First-principles data

Compound, Space group, Case, Functional, Remark, Result
Ti10PdSb5, C2, "neutral titanium antisite on the antimony site (next to 10 Ti), cell size N_atoms = 32", PBEsol, -, density of states N(E) averaged over approximately EF ± 0.4 eV 1.043 states/eV per atom
IrRhIn2, P4/mmm, "rhodium-site silver, substituted fraction x = 1/8", r²SCAN, -, density of states N(E) averaged over approximately EF ± 0.4 eV 0.423 states/eV per atom
C15 ScAl2, -, "neutral aluminum-site vacancy, cell size N_atoms = 24", PBEsol, -, density of states N(E) averaged over approximately EF ± 0.4 eV 0.702 states/eV per atom
Cs2NbClI5, I4mm, "Br substituting for Cl, 1 in 4", r²SCAN, -, density of states N(E) averaged over approximately EF ± 0.4 eV 0.785 states/eV per atom
Ca5Ag2Cd, Fmmm, "silver-site indium, substituted fraction x = 1/8", r2SCAN+SOC, -, density of states N(E) averaged over approximately EF ± 0.4 eV 0.684 states/eV per atom
FeAl6, Cmcm, "aluminum-site gallium (site 2 of 3), substituted fraction x = 1/24", LDA, -, density of states N(E) averaged over approximately EF ± 0.4 eV 0.344 states/eV per atom
Cu6InO8, Fm-3m, "oxygen-site carbon, 3.12% C doping", rMS-RPBEl, -, density of states N(E) averaged over approximately EF ± 0.4 eV 0.410 states/eV per atom
Ir5Al6, C2/m, "aluminum-site tin (12-fold site), substituted fraction x = 1/18", HSE06, -, density of states N(E) averaged over approximately EF ± 0.4 eV 0.202 states/eV per atom
Fe6AlGe, P4/mmm, "germanium-site silicon, substituted fraction x = 1/4", r²SCAN, -, density of states N(E) averaged over approximately EF ± 0.4 eV 0.455 states/eV per atom; spin polarization P close to the Fermi level -11.59 %; net spin magnetic moment per cell 58.8 μB; maximum local spin moment 2.639 μB
YNi2Ga, P6_3/mmc, "neutral nickel-site vacancy, cell size N_atoms = 32", r2SCAN+rVV10, -, density of states N(E) averaged over approximately EF ± 0.4 eV 0.583 states/eV per atom
MgAg2Ga5, Pbam, "neutral silver-site vacancy, cell size N_atoms = 32", PBEsol, -, density of states N(E) averaged over approximately EF ± 0.4 eV 0.331 states/eV per atom
SrAg8Ga4, C2/m, -, HSE06, -, density of states N(E) averaged over approximately EF ± 0.4 eV 0.260 states/eV per atom
Hf3Ta2S2Se8, P1, "selenium-site bromine (site 1 of 8), substituted fraction x = 1/16", optB88-vdW, -, density of states N(E) averaged over approximately EF ± 0.4 eV 0.259 states/eV per atom
Mn2CoGa, F-43m, "Ge substituting for Co, 1 in 8", r2SCAN+rVV10, -, density of states N(E) averaged over approximately EF ± 0.4 eV 0.420 states/eV per atom; spin polarization P close to the Fermi level -17.19 %; net spin magnetic moment per cell 68.55 μB; maximum local spin moment 3.864 μB
Ta3Ru, Fm-3m, -, TM, -, density of states N(E) averaged over approximately EF ± 0.4 eV 0.654 states/eV per atom
Ti3AlC, Pm-3m, -, r²SCAN, -, density of states N(E) averaged over approximately EF ± 0.4 eV 0.650 states/eV per atom
Ca2Pt6Si3, P31m, -, HISS, -, density of states N(E) averaged over approximately EF ± 0.4 eV 0.279 states/eV per atom
Ti3Pt2PdZnIn2, Amm2, -, MS1, -, density of states N(E) averaged over approximately EF ± 0.4 eV 0.635 states/eV per atom
ZnInN, P4/nmm, -, AM05, -, density of states N(E) averaged over approximately EF ± 0.4 eV 0.332 states/eV per atom
Cu3AsS4, I-42m, "Li substituting for As, 1 in 4", r²SCAN, -, density of states N(E) averaged over approximately EF ± 0.4 eV 0.474 states/eV per atom
RuRhAl2, Fm-3m, -, PBEsol, doubtful, density of states N(E) averaged over approximately EF ± 0.4 eV 0.411 states/eV per atom
RhIn6, P4/mmm, -, PBEsol, -, density of states N(E) averaged over approximately EF ± 0.4 eV 0.475 states/eV per atom
D019 Ti3In, P63/mmc, "Nb substituting for In, 1 in 6", vdW-DF, -, density of states N(E) averaged over approximately EF ± 0.4 eV 1.279 states/eV per atom
MgAu5Bi, P4/mmm, "neutral gold self-interstitial, cell size N_atoms = 28", optB88-vdW, -, density of states N(E) averaged over approximately EF ± 0.4 eV 0.335 states/eV per atom